Compound & Symmetry & System & Functional & Remark & Result \\
\hline
copper(II) aluminate spinel & - & - & DFT-PBE & doubtful & DOS within ~0.4 eV of E_F 0.451 states/eV per atom; electron spin polarization in an energy window around E_F -79.25 % \\
RuPdSi4 & R-3m, #166 & neutral Pd vacancy (V_{Pd}), periodic cell with 24 atoms & WC & - & DOS within ~0.4 eV of E_F 0.370 states/eV per atom \\
MoGaAs & Fmm2 & Sb substituting for As, under +0.8% of biaxial strain in the (110) plane, 20% Sb & DFT-PBEsol & - & DOS within ~0.4 eV of E_F 0.275 states/eV per atom \\
B2 NiMn & Pm-3m, #221 & Pt-for-Ni substitution (Pt_{Ni}), Pt doping level: 25% & DFT-PBE & - & DOS within ~0.4 eV of E_F 0.719 states/eV per atom; electron spin polarization in an energy window around E_F -37.50 %; total magnetization of the cell 17.49 μ_B; maximum local spin moment 3.528 μ_B \\